First-principles data

At the optPBE-vdW level, Ge₂PbSe₃ in No. 63 (remark: doubtful: it includes the strain energy of another functional's geometry) shows an energy of mixing from PbSe and GeSe in the P63/mmc structure of 17.61 meV/atom.